Task: estimate the r2SCAN+U result for Mg6ZnMnO8 (space group P4/mmm) (at 300 K).
Answer: cutoff frequency for 50% of the phonon heat transport 68 1/cm and cutoff frequency for 90% of the phonon heat transport 302 1/cm

Task: estimate the DFT-r2SCAN result for the XPS O 1s signal of BiInO3 (space group Pna21) (reference: IrO2, in space group 136).
Answer: core-electron binding energy (CEBE) measured from the VB top 528.06 eV, ΔBE -1.94 eV, initial-state component of the XPS chemical shift -2.84 eV and final-state relaxation component of ΔBE 0.90 eV

Q: What does DFT-r2SCAN give for MnP4 (space group Cc) (at 300 K)?
A: The cubic-to-harmonic force ratio in percent at classical thermal displacements is 12, the percentage contribution of four-phonon processes to the scattering of heat-carrying phonons is 2 and the percentage of κ_lat carried by phonon coherences is 0.00.

Q: What does DFT-r2SCAN give for CaIr2Ge2 (space group I4/mmm)?
A: The median phonon energy weighted by contribution to the resistivity at 77 K is 12 meV.

Q: What does DFT-r2SCAN give for Gd3NbO7 (space group P-1)?
A: The average frequency weighted by the Gd partial VDOS is 134 1/cm, the average frequency weighted by the Nb partial VDOS is 240 1/cm and the average frequency weighted by the O partial VDOS is 403 1/cm.

Q: What does r2SCAN+SOC give for valence-band holes in NaLaMgWO6 (space group C2/m)?
A: The largest ratio of power factor to scattering time at room temperature is 14 ×10¹⁰ W/(m K² s), the largest ratio of power factor to scattering time at 600 K is 18 ×10¹⁰ W/(m K² s) and the largest ratio of power factor to scattering time at 900 K is 22 ×10¹⁰ W/(m K² s).

Task: estimate the DFT-r2SCAN result for brownmillerite Sr2ScGaO5.
Answer: peak center of the strongest Raman line 700 1/cm, area fraction of the most intense Raman line in per cent 31, Raman efficiency dS/dΩ of the most intense line 40 ×10⁻⁹ per cm per sr, total Raman scattering efficiency S 130 ×10⁻⁹ per cm per sr and average high-frequency dielectric constant ε_∞ 3.65

Q: What does DFT-r2SCAN give for Ag2GaBS4 (space group I-4)?
A: The conduction-band Fröhlich electron–phonon coupling constant is 0.402, the binding energy of the electron polaron is 15 meV, the polaronic electron mass is 0.23 m0, the α_h is 0.836, the hole polaron stabilization energy is 32 meV and the m* (hole polaron) is 1.1 m0.

Task: estimate the DFT-r2SCAN result for ordered Ga0.5Al0.5P (space group R3m).
Answer: maximum thickness-shear-mode (TSM) coupling coefficient k² 0.1 %, largest effective transverse piezoelectric coefficient of a clamped film 0.07 C/m² and largest energy harvesting figure of merit e_31,f²/ε 0.1 GPa

Task: estimate the r2SCAN+rVV10 result for AlTeS3 (space group P21/c).
Answer: average frequency weighted by the Al partial VDOS 328 1/cm, average frequency weighted by the Te partial VDOS 108 1/cm and average frequency weighted by the S partial VDOS 230 1/cm

Q: What does r2SCAN+rVV10 give for HgIn4As4Se (space group R3m)?
A: The mean atomic volume is 28.3 Å³ per atom.

Task: estimate the r2SCAN+U and HSE06 result for GeV2O4F2 (space group Pnma).
Answer: static dielectric constant κ 8.3

In the lab, Ti3AlC2 (P63/mmc) shows a linear thermal expansion coefficient of 9.2 10⁻⁶/K (average over a and c axes, high-temperature diffraction).
Task: estimate the DFT-r2SCAN result for Ti3AlC2 (space group P63/mmc).
Answer: average linear thermal expansion coefficient at room temperature 6.5 ppm/°C, average linear CTE (300–1000 K) 7.8 ppm/°C, coefficient of thermal expansion at room temperature in the full quasiharmonic approximation 6.7 ppm/°C, electronic component α_e of the coefficient of thermal expansion 0.1 ppm/°C, Gruneisen constant at room temperature 1.30 and thermal pressure coefficient at room temperature 3.2 MPa/K

Task: estimate the HSE06+SOC result for electrons in TeSe2O6 (space group P21/c).
Answer: largest ratio of power factor to scattering time at room temperature 8.0 ×10¹⁰ W/(m K² s), largest ratio of power factor to scattering time at 600 K 21 ×10¹⁰ W/(m K² s) and largest ratio of power factor to scattering time at 900 K 32 ×10¹⁰ W/(m K² s)

Q: What does HSE06+SOC give for Ag2MgSnSe4 (space group I-4)?
A: The intrinsic carrier concentration n_i at T = 900 K is 1.1e+16 per cm³.

Task: estimate the r2SCAN+rVV10 result for La2GeI2 (space group P-3m1) (at 300 K).
Answer: median group velocity of heat-carrying phonons along the direction of lowest thermal conductivity 0.96 km/s and median τ_ph (heat carriers, lowest-κ direction) 66 ps

Task: estimate the r2SCAN+SOC result for valence-band holes in K2GeAs2 (space group Ibam) (remark: The undoped crystal's own electrons and holes change the coefficient by 10 μV/K or more up to 10¹⁸ per cm³ at 900 K, and the second set's often at heavier doping and lower temperature too. Those values hang on the gap, and on giving electrons and holes the same relaxation time. r2SCAN usually makes a gap too narrow. HSE06 gives these bands a gap of 1.58 eV).
Answer: Seebeck coefficient (1e+18 cm⁻³ doping, 600 K) 673 uV/K, Seebeck coefficient (1e+19 cm⁻³ doping, 600 K) 475 uV/K, Seebeck coefficient (1e+20 cm⁻³ doping, 600 K) 281 uV/K and Seebeck coefficient (1e+21 cm⁻³ doping, 600 K) 108 uV/K

Task: estimate the DFT-r2SCAN result for Y2CF2 (space group P-3m1).
Answer: static dielectric constant κ 25.2

Q: What does HSE06+SOC give for valence-band holes in stillwellite-type SrBPO5?
A: The largest ratio of power factor to scattering time at room temperature is 16 ×10¹⁰ W/(m K² s), the largest ratio of power factor to scattering time at 600 K is 25 ×10¹⁰ W/(m K² s) and the largest ratio of power factor to scattering time at 900 K is 28 ×10¹⁰ W/(m K² s).

Q: What does HSE06+SOC give for Nb3Sb2Te5 (space group I-43m)?
A: The S_undoped(600 K) with DOS scattering is -675 uV/K and the S_undoped(900 K) with DOS scattering is -287 uV/K.

Q: What does r2SCAN+rVV10 give for pyrite-type CdSe2?
A: The average frequency weighted by the Cd partial VDOS is 87 1/cm and the average frequency weighted by the Se partial VDOS is 143 1/cm.

Task: estimate the DFT-r2SCAN result for BaTi2F10 (space group C2/c).
Answer: average frequency weighted by the Ba partial VDOS 93 1/cm, average frequency weighted by the Ti partial VDOS 359 1/cm and average frequency weighted by the F partial VDOS 309 1/cm

Q: What does r2SCAN+rVV10 give for Ba2Zr3S8 (space group C2/m) (at 600 K)?
A: The lattice thermal conductivity along the a axis within a single 100 nm grain is 0.90 W/mK, the lattice thermal conductivity along the b axis within a single 100 nm grain is 1.0 W/mK and the intragrain lattice thermal conductivity along c for a grain size of 100 nm is 1.3 W/mK.

Task: estimate the DFT-r2SCAN result for Ruddlesden-Popper Ba2ZrO4 (space group I4/mmm).
Answer: bandgap temperature coefficient dE_g/dT at room temperature -0.39 meV/K, band gap ZPR -431 meV, E_g(300 K) − E_g(static lattice) -483 meV, change in band gap from 0 to 300 K -52 meV and average high-frequency dielectric constant ε_∞ 4.20